Computed values

According to HSE06 on r2SCAN geometries, an O atom (bonded to 1 In, 1 Ga and 2 Zn; 4.00 Å from the defect) at interstitial H (charge +1; as a hydroxyl; nearest metals Zn at 2.4 Å, In at 2.6 Å, In at 2.7 Å, Zn at 2.9 Å and Zn at 3.0 Å) in amorphous InGaZnO4 quenched at 3 K/ps (remark: such values missed their lab check; a learned potential made the glass) has a quadrupole coupling C_Q of ¹⁷O of -2.99 MHz.